Crystal & Space group & System & Theory & Remark & Result \\
\hline
pre-reactive complex for the protonolysis reaction Rh(NH$_{2}$)$_{2}$Cl + NH$_{3}$ → Rh(NH$_{2}$)$_{3}$ + HCl in the gas phase & - & singlet state & ωB97X-D3(BJ) & - & d(H–Cl) for the bond formed by the reaction 2.63 Å; bond order (Mayer) of the H–Cl bond formed on going from reactants to products 0.03 \\
F-doped Σ13 (431)[$\bar{1}$11] symmetric tilt grain boundary in fcc Cu & - & Cu substitutional site, 2.2 Å off the boundary plane, 1 solute/0.98 nm² & r²SCAN & this method missed its lab check & segregation energy relative to a substitutional site in bulk Cu (negative = favorable segregation) -0.91 eV \\
titanium monoaluminide (TiAl) & P4/mmm & argon trapped by the aluminum vacancy, Ar adjacent to 4 Ti and 4 Al & r²SCAN+rVV10 on rescaled r²SCAN geometries & not checked against measurements; run without spin, though r2SCAN would give the crystal moments & E$_{b}$ of interstitial Ar to the vacancy (no ZPE, E$_{b}$ > 0 for attraction) 4.69 eV; energy released when the vacancy captures an interstitial Ar atom (positive if exothermic, with r²SCAN zero-point correction) 4.71 eV \\
diamond(111) fully terminated by H, one H per top-layer C atom & - & ordered monolayer of the alkyne C12H5F17 (C-H* + R-C≡CH → C-CH=CHR*, R = 1H,1H,2H,2H-perfluorodecyl), Γ = 3.65 molecules nm⁻², 2/cell & BEEF-vdW on rev-vdW-DF2 geometries & this kind of calculation missed its lab check; such changes were mostly too negative & surface-dipole contribution to the work function change on coating (vacuum-level step, no band bending) 1.39 eV \\
gaseous SiMe2(NH2)2 & - & name: diaminodimethylsilane & G0W0@ωB97X-D3(BJ)//ωB97X-D3(BJ) & - & ionization energy of occupied level 1, counted from the highest, degenerate levels grouped 9.5 eV; ionization energy of occupied level 2, counted from the highest, degenerate levels grouped 9.8 eV; ionization energy of occupied level 3, counted from the highest, degenerate levels grouped 11.3 eV; ionization energy of occupied level 4, counted from the highest, degenerate levels grouped 12.3 eV; ionization energy of occupied level 5, counted from the highest, degenerate levels grouped 13.4 eV; ionization energy of occupied level 6, counted from the highest, degenerate levels grouped 13.7 eV \\
unterminated amorphous Al$_{2}$O$_{3}$ & - & one impact of a neutral 25 eV Ar atom, normal incidence, aimed 0.1 Å from the highest atom (O), path passing 0.10 Å from O at the top and 1.49 Å from Al 0.5 Å below the top, slab at 0 K, depth below the host's highest atom (negative above) & r²SCAN molecular dynamics & the total energy wasn't well conserved; one trajectory, not a mean; a learned potential made the glass & lattice kinetic energy of the slab at time 62.6 fs 13.27 eV; lattice kinetic energy of the slab at time 103.8 fs 10.33 eV; lattice kinetic energy of the slab at time 146.3 fs 10.66 eV; lattice kinetic energy of the slab at time 186.8 fs 9.17 eV; lattice kinetic energy of the slab at time 261.4 fs 8.21 eV; lattice kinetic energy of the slab at time 297.4 fs 7.39 eV \\
Ge–H bond of the Ge cluster GeH$_{2}$(GeH$_{3}$)–H oxidized by aqueous H$_{2}$O$_{2}$ in the presence of HF & - & 1 mol dm⁻³ preassociated etchant, 3 further water molecules treated explicitly, oxidation in one elementary step & ωB97M-V/C-PCM//B3LYP-D4 & this method missed its lab check; B3LYP-D4 and ωB97M-V disagree, so the saddle may be misplaced; probably too high, as this functional overestimates saddles with a long O-O bond; ωB97M-V's barriers for Ge and SiGe are far above those from measured etch rates & maximum Gibbs energy rise from the reactants or any minimum to a later transition state at 25 °C 167.0 kJ/mol; log10 of the Eyring rate constant per bond (s⁻¹) at 25 °C and 1 M preassociated etchant -16.5 \\
F-43m AlSb with [Te_Sb] = 1.1×10²¹ cm⁻³ (6.25% of Sb sites) & - & periodically arranged neutral impurities, cell dimensions from r2SCAN+rVV10 for the undoped crystal, no spin-orbit interaction & HSE06 on r²SCAN geometries & not checked against measurements & number of conduction electrons per impurity atom 1; calculated band gap E$_{g}$ of the undoped host 1.738 eV \\
H_i defect in amorphous In-Ga-Zn oxide, cation ratio In:Ga:Zn = 3:2:1 & - & 174-atom cell, configuration 4 & HSE06 + transition-state theory with r²SCAN prefactors & a learned potential made the glass; the activation energy is too high, to judge by measurements & log₁₀(D₀ / cm² s⁻¹) for charge state +1, 100–400 °C -1.7 \\
Ru(0001), with a quarter layer of O in hcp hollows (2×2) & - & N atom (bonded to C and Mo) of intact adsorbed Mo(NtBu)2(NMe2)2, coverage 0.57 per nm² & PBEsol ΔSCF on r²SCAN+rVV10 geometries & its lab check passed, but had no case like this & E$_{B}$(N 1s) (E$_{F}$ = 0, calibrated to one experimental line) 397.37 eV \\
2H-aluminium nitride & - & Hf$_{Al}$-Vac$_{Al}$ pair, charge -1, spin 1/2, about C1 symmetry, nucleus: Al with 4 N at 1.88 to 1.90 Å, 4.6 Å from the atom with the most spin & PBEsol on HSE06 geometries & the isotropic part lacks core polarization & ²⁷Al isotropic hyperfine coupling constant 6.15 MHz; ²⁷Al anisotropic hyperfine constant b (A∥ = a + 2b) 1.19 MHz \\
α-cristobalite SiO2(101) with 4.9 single silanols per nm² & - & Si atom (in a molecule with no bond to the surface; bonded to N and 3 C) of intact adsorbed SiMe3(NH2), coverage 0.61 per nm² & r²SCAN ΔSCF on r²SCAN+rVV10 geometries & not checked against measurements & core-level Si 2p3/2 binding-energy shift (relative to Si bonded to N and 3 C in gaseous SiMe3(NH2)) 0.10 eV; initial-state part of the Si 2p3/2 shift (relative to Si bonded to N and 3 C in gaseous SiMe3(NH2)) 0.74 eV; final-state (screening) part of the Si 2p3/2 shift (relative to Si bonded to N and 3 C in gaseous SiMe3(NH2)) -0.64 eV \\
gaseous Pd(OH)(dmap) & - & name: (1-dimethylamino-2-propoxo)(hydroxo)palladium & binary-encounter-Bethe (BEB) theory on G0W0 levels//ωB97X-D3(BJ) & not checked against measurements & maximum total electron ionization cross section σ$_{max}$ 27.7 Å²; electron energy E$_{max}$ at peak ionization cross section 80 eV \\
NH on Al/Cu-terminated η2-CuAl(001) (axis setting b < c < a) & - & - & r²SCAN+rVV10//rev-vdW-DF2 & the same calculation in rev-vdW-DF2 missed its lab check & ΔE$_{form}$ (ref. NH$_{3}$(g) and H$_{2}$(g)) -0.17 eV \\
hafnium diboride (HfB$_{2}$) & P6/mmm & vanadium impurity atoms dissolved, chemical potentials bounded by the elemental phases or spontaneous vacancy formation, competing compounds not considered & PBEsol on r²SCAN geometries & the same calculation in r2SCAN missed its lab check; may not be converged with the cell's size; this route is in doubt & activation energy for Hf-vacancy-mediated diffusion at equilibrium under Hf-rich conditions, referenced to the most stable site 10.97 eV; B-rich equilibrium activation enthalpy of diffusion via V_Hf, with its most stable site as the zero of energy 7.73 eV \\
zinc-blende InP & F-43m & interstitial Ga, in the lowest form on its migration path & HSE & the same calculation in r2SCAN missed its lab check & relaxation volume of the defect with charge +3, electron chemical potential at the VBM 26.1 Å³; trace of the relaxation volume tensor for q = +3, E$_{F}$ at the CBM 68.6 Å³ \\
removal of NiPr$_{2}$ from gaseous AsH$_{2}$(NiPr$_{2}$) to leave AsH$_{2}$ & - & - & PBE0-D3(BJ)//ωB97X-D3(BJ) & not checked against measurements & dissociation energy at 0 K 2.08 eV \\
amorphous 1:1:2 indium-gallium-zinc oxide & - & O atom (neighbours Ga at 1.81 Å (which has 4 O), Zn at 1.96 Å (4 O), In at 2.02 Å (5 O)), quenched sample no. 8, free of defects, convolved with a 1 eV broadening function, energies calibrated on the observed peak of ZnO & r²SCAN with half a core hole & not checked against measurements; a learned potential made the glass & σ$_{peak}$ (O K-edge absorption, 1st of 2 peaks) 0.59 Mb; O K-edge XANES peak height (absolute cross section, 2nd of 2 peaks) 1.09 Mb \\
amorphous phase of InGaZnO$_{4}$ & - & reaction Ga-O + HBr → Ga-Br + H-O of one molecule with one Ga-O bond, one Ga–O site (1.87 Å) chosen for a low transition state, Ga attacked and bonded to 5 O, O leaving and bonded to 2 Ga and 1 Zn at 115° and 123° to the bond, measured in the product & r²SCAN+rVV10 & a learned potential made the glass; other bonds change too; the molecule falls apart with no barrier; the attacked bond doesn't fully break & QTAIM charge of the attacked Ga center 1.94 e; Bader charge on the leaving O atom -1.32 e; Bader charge on the Br atom of the molecule -0.59 e; net Bader charge on the transferring H 0.64 e \\
V_O + N near the interface of a-Al$_{2}$O$_{3}$ on a-InGaZnO$_{4}$ & - & 2.5 Å from interface 2 on the amorphous InGaZnO$_{4}$ side & HSE & one site in one model; one charge is only metastable; the glass itself may hold the carrier; the defect moves or rebonds away from this site; a nearby site is lower; a lower state of another sort isn't counted; includes a wider rearrangement of the stack; an unsure charge correction; this method missed its lab check & thermodynamic charge-state transition energy (+4/+3) measured from the valence band top of amorphous InGaZnO$_{4}$ 2.93 eV \\
amorphous 2:1:2 indium-gallium-zinc oxide & - & Zn atom (neighbours O at 1.97, 1.98, 2.09 and 2.39 Å; H at 1.70 Å; nearest metal In at 3.07 Å; 1.7 Å from the defect) at interstitial H (charge -1; as H on metal; nearest metals Zn at 1.7 Å, Zn at 1.8 Å, In at 3.0 Å, Ga at 3.0 Å and In at 3.2 Å) & HSE06 ΔSCF on r²SCAN geometries & not checked against measurements; a learned potential made the glass; usually not the lowest form at this charge; without the cell's charged background, about 0.2 eV higher per unit of positive charge & E$_{B}$(Zn 2p) − ⟨E$_{B}$(Zn 2p, defect-free film)⟩ -0.28 eV \\
initially bare ZrN(100), after replacing 4.8 N per nm² by 3 F each & - & reaction N(surface) + 3 HF(g) → 3 F(surface) + NH3(g), 0.84 nm² cell & RPBE//r²SCAN+rVV10 & not checked against measurements; a rebuilt layer, which a real surface needn't reach; its electronic state is in doubt & cumulative average reaction energy up to this coverage, starting from zero -3.44 eV; avg. reaction energy, initial coverage 2.4 nm⁻², final coverage as stated -3.14 eV \\
hafnium zirconate (HfZrO$_{4}$) & Pc & C$_{O}$-H$_{i}$ pair, O site, 2 Hf + 1 Zr neighbours at a mean 2.11 Å, net moment 1 μB at charge +2 and 0 μB at charge +1, metastable form at charge +1 & HISS & it has rearranged away from the named sites; one charge is never the lowest (negative U); the host also self-traps holes; such barriers missed their lab check, and real ones can be far lower & classical thermal barrier for hole capture from the 1D configuration-coordinate model, starting charge state +1 0.74 eV; Marcus barrier for valence-band hole capture by the +1 charge state 0.68 eV \\
CCHCHC(ads) on O-precovered Rh(211) with an O areal density of 16.9 × 10^14 cm⁻² & - & 1.07 nm² surface supercell & rev-vdW-DF2 & this method missed its lab check on clean surfaces; the surface itself rearranges; the layer rearranges into a higher form than its reference, and a lower one may exist; an adsorbed state may be short-lived; the layer has a lower arrangement that the search missed; may include a further rebuilding of the surface; the layer is metastable & ΔE$_{form}$ (ref. CH$_{4}$(g) and H$_{2}$(g)) 5.81 eV; coverage-induced change in adsorption energy from the clean surface (positive if weaker) 2.12 eV \\
4H-carborundum & - & S$_{C}$-Vac$_{C}$ pair, 4H polytype, charge +1, spin 1/2, on the hexagonal site of C and the quasi-cubic site of C, about Cs symmetry, nucleus: C with 4 Si at 1.87 to 2.01 Å, 3.46 Å from the atom with the most spin, mean of 2 alike & r²SCAN on HSE06 geometries & in a test radical the isotropic part was over 25% off the all-electron value & A$_{iso}$(¹³C) 38.7 MHz; ¹³C anisotropic hyperfine parameter b (A∥ = a + 2b) 4.72 MHz \\
MgZnSe$_{2}$ & P$\bar{4}$m2 & Ta$_{Mg}$ center, ordered alloy & DD-RSH-CAM & - & ZPL position for electron capture by a center of charge +2 2.24 eV; reorganisation energy λ for electron capture by a centre of charge +2 0.38 eV; ⟨ħω⟩ (e⁻ capture, initial q = +2) 28 meV; lower bound on the electron–phonon coupling strength (Huang–Rhys S) for electron capture at defect charge +2 13.5; configuration-coordinate crossing-point barrier for electron capture by the +2 charge state 2.31 eV; vertical emission energy for radiative electron capture by the +2 state 1.86 eV \\
oxidation of the Ge–Si bond in the SiGe cluster model Ge(OH)F$_{2}$-SiH$_{3}$ by H$_{2}$O$_{2}$ in aqueous solution & - & reactants plus 3 explicit H2O, etchant conc. 1 M, multistep oxidative route & ωB97M-V/SMD//B3LYP-D4 & this method missed its lab check; probably too high, as this functional overestimates saddles with a long O-O bond & electronic energy of the fifth transition state relative to the separated reactants (Ge-O forms, O-O breaks and 3 H transfers) -4.4 kJ/mol \\
amorphous In-Ga-Zn oxide (In:Ga:Zn = 1:2:1) & - & nearest metal to an H on metal at an O vacancy holding one H (charge -1; with two electrons trapped on metals) & HSE06 ΔSCF on r²SCAN geometries & not checked against measurements; a learned potential made the glass; without the cell's charged background, about 0.2 eV higher per unit of positive charge; some sites may ionize in a larger cell; most sites are probably less stable than at charge +1 & In 3d core-level shift (CLS) averaged over 4 In sites and referenced to the mean In binding energy in the defect-free film -0.03 eV; In 3d XPS binding-energy shift from the element's average in the defect-free film (lowest of 4 sites occupied by In) -0.15 eV; In 3d core-level binding energy shift relative to the In average in the defect-free film (maximum over 4 sites where the atom is In) 0.08 eV \\
oxygen-vacancy–fluorine complex near the interface of m-HfO$_{2}$(001) grown on a-SiO$_{2}$ & - & 2.0 Å from interface 1 on the amorphous SiO$_{2}$ side & r²SCAN & one site in one model; the same calculation in HSE06 missed its lab check & trap level E$_{t}$(+1/-1) above E$_{V}$ of monoclinic HfO$_{2}$ 4.00 eV \\
reaction CH$_{2}$C(O)O* + O* → CHC(O)O* + OH* on the Pt(111) surface & - & - & optB88-vdW//rev-vdW-DF2 & the same calculation in rev-vdW-DF2 missed its lab check & transition-state energy relative to the separately adsorbed reactants 1.32 eV \\
hydrolysis of the Ge-H bond of GeH$_{2}$(SiH$_{3}$)-H (a cluster model of SiGe) by water assisted by H$_{3}$PO$_{4}$ in aqueous solution & - & 3 additional explicit water molecules, 1 M etchant, direct pathway without adduct formation & r²SCAN-D4/SMD//B3LYP-D4 & this method missed its lab check & free energy of the pre-reaction complex with respect to the isolated reactants at 25 °C 28.1 kJ/mol; ΔG‡ vs. separated reactants (Ge–O formation, Ge–H cleavage, 2 H transfers, 25 °C) 140.7 kJ/mol; relative free energy of the product complex (PC) at 25 °C, with the sum of the isolated reactants set to zero 29.2 kJ/mol \\
Ni3Si & Pm-3m & Co migration by the vacancy mechanism, on Ni's site, paired with a vacancy of Ni & RPBE on r²SCAN geometries & - & magnetic moment of Co at the transition state 0.85 μB \\